When Y$_{3}$VO$_{6}$ (space group #148) is calculated with r2SCAN+U, the one-dimensional rms displacement of Y atoms at 0 K is 0.034 Å, the one-dimensional rms displacement of V atoms at 0 K is 0.038 Å and the one-dimensional rms displacement of O atoms at 0 K is 0.056 Å.

When BiGaTeO$_{6}$ (space group #149) is calculated with DFT-r2SCAN, the one-dimensional rms displacement of Bi atoms at 0 K is 0.032 Å, the one-dimensional rms displacement of Ga atoms at 0 K is 0.037 Å, the one-dimensional rms displacement of Te atoms at 0 K is 0.029 Å and the one-dimensional rms displacement of O atoms at 0 K is 0.055 Å.

We ran DFT-r2SCAN on Er$_{3}$Cu$_{3}$Sb$_{4}$ (space group #220) and found that its one-dimensional rms displacement of Er atoms at 0 K is 0.036 Å, its one-dimensional rms displacement of Cu atoms at 0 K is 0.044 Å and its one-dimensional rms displacement of Sb atoms at 0 K is 0.035 Å.

When ordered Ga$_{0.25}$Al$_{0.75}$N (space group #215) is calculated with DFT-r2SCAN, the one-dimensional rms displacement of Ga atoms at 0 K is 0.034 Å, the one-dimensional rms displacement of Al atoms at 0 K is 0.041 Å and the one-dimensional rms displacement of N atoms at 0 K is 0.048 Å.

We ran DFT-r2SCAN on ZnBeS$_{2}$ (space group #156) and found that its one-dimensional rms displacement of Zn atoms at 0 K is 0.045 Å, its one-dimensional rms displacement of Be atoms at 0 K is 0.070 Å and its one-dimensional rms displacement of S atoms at 0 K is 0.048 Å.

When Ba3Fe2O6 (space group I4/mmm) is calculated with r2SCAN+U, the one-dimensional rms displacement of Ba atoms at 0 K is 0.035 Å, the one-dimensional rms displacement of Fe atoms at 0 K is 0.039 Å and the one-dimensional rms displacement of O atoms at 0 K is 0.060 Å.

When SrPdO$_{3}$ (space group #63) is calculated with DFT-r2SCAN, the one-dimensional rms displacement of Sr atoms at 0 K is 0.037 Å, the one-dimensional rms displacement of Pd atoms at 0 K is 0.029 Å and the one-dimensional rms displacement of O atoms at 0 K is 0.053 Å.

When L-LiTa$_{3}$O$_{8}$ is calculated with DFT-r2SCAN, the one-dimensional rms displacement of Li atoms at 0 K is 0.098 Å, the one-dimensional rms displacement of Ta atoms at 0 K is 0.028 Å and the one-dimensional rms displacement of O atoms at 0 K is 0.054 Å.

We ran DFT-r2SCAN on CaGaIrO$_{6}$ (space group #163) and found that its one-dimensional rms displacement of Ca atoms at 0 K is 0.050 Å, its one-dimensional rms displacement of Ga atoms at 0 K is 0.042 Å, its one-dimensional rms displacement of Ir atoms at 0 K is 0.029 Å and its one-dimensional rms displacement of O atoms at 0 K is 0.058 Å.

When InAlO2 (space group R-3m) is calculated with DFT-r2SCAN, the one-dimensional rms displacement of In atoms at 0 K is 0.035 Å, the one-dimensional rms displacement of Al atoms at 0 K is 0.042 Å and the one-dimensional rms displacement of O atoms at 0 K is 0.050 Å.

When Nb2RuB2 (space group P4/mnc) is calculated with DFT-r2SCAN, the one-dimensional rms displacement of Nb atoms at 0 K is 0.031 Å, the one-dimensional rms displacement of Ru atoms at 0 K is 0.031 Å and the one-dimensional rms displacement of B atoms at 0 K is 0.056 Å.

When Ca$_{4}$As$_{2}$Te (space group #227) is calculated with r2SCAN+rVV10, the one-dimensional rms displacement of Ca atoms at 0 K is 0.056 Å, the one-dimensional rms displacement of As atoms at 0 K is 0.047 Å and the one-dimensional rms displacement of Te atoms at 0 K is 0.046 Å.

We ran r2SCAN+U on Fe2BP3O12 (space group P63/m) and found that its one-dimensional rms displacement of Fe atoms at 0 K is 0.041 Å, its one-dimensional rms displacement of B atoms at 0 K is 0.052 Å, its one-dimensional rms displacement of P atoms at 0 K is 0.040 Å and its one-dimensional rms displacement of O atoms at 0 K is 0.059 Å.

We ran r2SCAN+U on NiIn$_{2}$SnO$_{6}$ (space group #146) and found that its one-dimensional rms displacement of Ni atoms at 0 K is 0.039 Å, its one-dimensional rms displacement of In atoms at 0 K is 0.032 Å, its one-dimensional rms displacement of Sn atoms at 0 K is 0.030 Å and its one-dimensional rms displacement of O atoms at 0 K is 0.053 Å.

We ran DFT-r2SCAN on Ca2AuAs (space group Fm-3m) and found that its one-dimensional rms displacement of Ca atoms at 0 K is 0.055 Å, its one-dimensional rms displacement of Au atoms at 0 K is 0.045 Å and its one-dimensional rms displacement of As atoms at 0 K is 0.047 Å.

When ordered In$_{0.75}$Al$_{0.25}$Sb (space group #215) is calculated with r2SCAN+rVV10, the one-dimensional rms displacement of In atoms at 0 K is 0.043 Å, the one-dimensional rms displacement of Al atoms at 0 K is 0.056 Å and the one-dimensional rms displacement of Sb atoms at 0 K is 0.040 Å.

When Fe3Ge (space group Pm-3m) is calculated with DFT-r2SCAN, the one-dimensional rms displacement of Fe atoms at 0 K is 0.041 Å and the one-dimensional rms displacement of Ge atoms at 0 K is 0.038 Å.

We ran DFT-r2SCAN on MgZrPt$_{2}$Bi$_{2}$ (space group #122) and found that its one-dimensional rms displacement of Mg atoms at 0 K is 0.061 Å, its one-dimensional rms displacement of Zr atoms at 0 K is 0.035 Å, its one-dimensional rms displacement of Pt atoms at 0 K is 0.031 Å and its one-dimensional rms displacement of Bi atoms at 0 K is 0.030 Å.

We ran DFT-r2SCAN on CoC$_{2}$N$_{4}$H$_{2}$ (space group #58) and found that its one-dimensional rms displacement of Co atoms at 0 K is 0.046 Å, its one-dimensional rms displacement of C atoms at 0 K is 0.062 Å, its one-dimensional rms displacement of N atoms at 0 K is 0.067 Å and its one-dimensional rms displacement of H atoms at 0 K is 0.137 Å.

We ran DFT-r2SCAN on La$_{6}$WO$_{12}$ (space group #148) and found that its one-dimensional rms displacement of La atoms at 0 K is 0.033 Å, its one-dimensional rms displacement of W atoms at 0 K is 0.027 Å and its one-dimensional rms displacement of O atoms at 0 K is 0.059 Å.

We ran DFT-r2SCAN on Y$_{3}$NiAl$_{3}$Ge$_{2}$ (space group #189) and found that its one-dimensional rms displacement of Y atoms at 0 K is 0.037 Å, its one-dimensional rms displacement of Ni atoms at 0 K is 0.046 Å, its one-dimensional rms displacement of Al atoms at 0 K is 0.053 Å and its one-dimensional rms displacement of Ge atoms at 0 K is 0.040 Å.

When V2CAs (space group P63/mmc) is calculated with DFT-r2SCAN, the one-dimensional rms displacement of V atoms at 0 K is 0.038 Å, the one-dimensional rms displacement of C atoms at 0 K is 0.051 Å and the one-dimensional rms displacement of As atoms at 0 K is 0.035 Å.

When MgFeIrO$_{6}$ (space group #163) is calculated with r2SCAN+U, the one-dimensional rms displacement of Mg atoms at 0 K is 0.050 Å, the one-dimensional rms displacement of Fe atoms at 0 K is 0.042 Å, the one-dimensional rms displacement of Ir atoms at 0 K is 0.025 Å and the one-dimensional rms displacement of O atoms at 0 K is 0.053 Å.

When Y3AgSiS7 (space group P63) is calculated with DFT-r2SCAN, the one-dimensional rms displacement of Ag atoms at 0 K is 0.043 Å, the one-dimensional rms displacement of Y atoms at 0 K is 0.042 Å, the one-dimensional rms displacement of Si atoms at 0 K is 0.047 Å and the one-dimensional rms displacement of S atoms at 0 K is 0.051 Å.